Simulation summary

Within LAK, W2MoReTe8 (Pmm2) is found to have a DOS within ~0.4 eV of E_F of 0.207 states/eV per atom.
V₃Ti₄N₇ (C2/m) (-1% axial strain in the [100] direction) was studied in DFT-LDA, where its DOS within ~0.4 eV of E_F equals 0.481 states/eV per atom, its strain energy equals 1.093 meV/atom and its uniaxial stress (tension positive) equals -4.295 GPa.
TaSiC₂ (P3m1) was studied in r2SCAN meta-GGA, where its DOS within ~0.4 eV of E_F equals 0.279 states/eV per atom.
Within GGA-PBEsol, Li2NbSe2 (Fmm2) is found to have a DOS within ~0.4 eV of E_F of 0.616 states/eV per atom and an energy per atom referenced to the P-4m2-ordered phase with 67% unlike pairs of -86.52 meV/atom.
CoPtFe₂ (Pmm2) was studied in DFT-LDA, where its DOS within ~0.4 eV of E_F equals 1.127 states/eV per atom, its near-E_F spin polarization equals -27.95 % and its largest local magnetic moment (spin contribution) equals 2.676 μ_B.
Within GGA-PBE, Ir₂RuWO₈ (Pmmm) (biaxial ε_∥ = -4.5%, (001) plane) is found to have a DOS within ~0.4 eV of E_F of 0.459 states/eV per atom and an average in-plane stress (tensile positive) of -36.40 GPa.
Within r2SCAN meta-GGA, As₃Ga₃N₄Sb₂ (P3m1) (pressure: 3 GPa) is found to have a DOS within ~0.4 eV of E_F of 0.320 states/eV per atom.
Within GGA-PBEsol, W₅TaN₆ (C2/m) is found to have a DOS within ~0.4 eV of E_F of 0.379 states/eV per atom.
ordered Hf₀.₅Zr₀.₅N (P4mm) (+2% (001) biaxial strain, out-of-plane dimension fixed) was studied in GGA-PBE (remark: doubtful), where its DOS within ~0.4 eV of E_F equals 0.316 states/eV per atom.
Within r2SCAN meta-GGA, Nb2W2As3P5 (Cm) (-1% uniaxial strain along [010]) (remark: doubtful: the average over energy may be far from the value at the Fermi level itself, and can even change the other way) is found to have a DOS within ~0.4 eV of E_F of 0.266 states/eV per atom.
Within TPSS, Be2Mn (P63/mmc) (+1.6% biaxial strain in the (0001) plane, other dimensions held) is found to have a DOS within ~0.4 eV of E_F of 0.681 states/eV per atom.
Within vdW-DF-cx, GeSi₆C₇ (R3m) (pressure: 6 GPa) is found to have a DOS within ~0.4 eV of E_F of 0.206 states/eV per atom.
Within r2SCAN meta-GGA, AlNbHfC (P6₃mc) is found to have a DOS within ~0.4 eV of E_F of 0.301 states/eV per atom.
Within GGA-PBEsol, Mo₄WZrN₆ (P3m1) is found to have a DOS within ~0.4 eV of E_F of 0.414 states/eV per atom.
Within WC, Ag2Cu7Sn2Bi (P3m1) is found to have a DOS within ~0.4 eV of E_F of 0.250 states/eV per atom.
Within MS2, RuZrSr₂O₆ (P4/mbm) is found to have a DOS within ~0.4 eV of E_F of 0.365 states/eV per atom.
ordered LaPd₂Ga₁.₅Al₁.₅ (P6/mmm) (biaxial ε_∥ = +1%, (10-10) plane) was studied in GGA-PBEsol, where its DOS within ~0.4 eV of E_F equals 0.434 states/eV per atom, its strain energy equals 2.209 meV/atom and its average in-plane stress (tensile positive) equals 2.008 GPa.
MoReS2Se2 (P3m1) was studied in GGA-PBEsol, where its DOS within ~0.4 eV of E_F equals 0.451 states/eV per atom, its near-E_F spin polarization equals 8.68 % and its largest local magnetic moment (spin contribution) equals 0.401 μ_B.
Within GGA-PBEsol, Mn3Ni6InGa2 (P-3m1) is found to have a DOS within ~0.4 eV of E_F of 0.689 states/eV per atom, a near-E_F spin polarization of -27.53 % and a largest local magnetic moment (spin contribution) of 3.429 μ_B.
HfLi₇O₆ (R3) was studied in GGA-PBEsol, where its DOS within ~0.4 eV of E_F equals 0.393 states/eV per atom.
Sn₃Eu (P4/mmm) was studied in WC, where its DOS within ~0.4 eV of E_F equals 0.746 states/eV per atom and its largest local magnetic moment (spin contribution) equals 6.692 μ_B.
Within DFT-LDA, NbHfO₄ (Pmmn) (remark: doubtful) is found to have a DOS within ~0.4 eV of E_F of 0.510 states/eV per atom.
Within GGA-PBEsol, MoCr₂N₃ (P-62m) (P-62m atomic arrangement with 50% mixed pairs) is found to have a DOS within ~0.4 eV of E_F of 0.644 states/eV per atom.
Ca2Cu (Pnma) (+3.6% uniaxial strain along [100], other dimensions held) was studied in GGA-PBEsol, where its DOS within ~0.4 eV of E_F equals 0.785 states/eV per atom and its strain energy equals 3.219 meV/atom.